Calculated properties

Task: estimate the r2SCAN+U+rVV10 result for trigonal MnWO7Se [No. 147].
Answer: density 5.64 g/cm³ and energy above competing phases 68 meV/atom

Q: What does DFT (PBEsol) give for La3CoC3 [P4/mmm]?
A: The shear modulus is 35 GPa and the Young's modulus is 93 GPa.